DFT results

Formula  Space group  System  Theory  Result
La2TaAsO8  Cm  -3% biaxial strain in the (001) plane  PBE  strain energy 7.125 meV atom⁻¹; mean in-plane stress σ$_{∥}$ (positive = tensile) -3.015 GPa
wurtzite InN  P63mc  -2.25% biaxial strain in the (0001) plane  GFN1-xTB (tight binding)  strain energy 7.504 meV atom⁻¹; mean in-plane stress σ$_{∥}$ (positive = tensile) -3.107 GPa
CoGe2  Cmce  -0.5% biaxial strain in the (001) plane  PET-MAD-S 1.6 (machine-learned potential)  strain energy 0.572 meV atom⁻¹; mean in-plane stress σ$_{∥}$ (positive = tensile) -1.267 GPa
Cd4ZnHgTe6  Pm  +2.25% uniaxial strain along [010]  PET-OMat-S (machine-learned potential)  strain energy 2.112 meV atom⁻¹; longitudinal stress in uniaxial tension (+) or compression (−) 0.851 GPa
CaF2-type CoSi$_{2}$  -  uniaxial strain ε = -1% along [111]  PET-MAD-S 1.6 (machine-learned potential)  strain energy 0.928 meV atom⁻¹; longitudinal stress in uniaxial tension (+) or compression (−) -2.322 GPa
Ru4CoNiAl6  Cmmm  +1% biaxial strain in the (001) plane  PBEsol  strain energy 2.664 meV atom⁻¹; mean in-plane stress σ$_{∥}$ (positive = tensile) 3.252 GPa
InAlO$_{3}$  R32  (0001) in-plane biaxial strain of -3%  PBEsol  strain energy 26.80 meV atom⁻¹; mean in-plane stress σ$_{∥}$ (positive = tensile) -13.66 GPa
HfZr2S6  P-3m1  -4.5% biaxial strain in the (0001) plane  rev-vdW-DF2  strain energy 30.13 meV atom⁻¹; mean in-plane stress σ$_{∥}$ (positive = tensile) -2.287 GPa
ScNbC$_{2}$  R-3m  (0001) in-plane biaxial strain of -1%  MACE-MPA-0 (machine-learned potential)  strain energy 3.164 meV atom⁻¹; mean in-plane stress σ$_{∥}$ (positive = tensile) -4.288 GPa
ZrPtS4  P2/m  +0.8% biaxial strain in the (100) plane  PBE+D3(BJ)-ATM  strain energy 1.100 meV atom⁻¹; mean in-plane stress σ$_{∥}$ (positive = tensile) 1.089 GPa
GaAlSb$_{2}$  R3m  (0001) in-plane biaxial strain of +1%  PBE  strain energy 1.832 meV atom⁻¹; mean in-plane stress σ$_{∥}$ (positive = tensile) 0.998 GPa
PtCu$_{2}$Al$_{3}$  P4/mmm  [001], [100] shear strain component = +3.38%  MACE-MPA-0 (machine-learned potential)  strain energy 3.786 meV atom⁻¹; shearing stress 2.611 GPa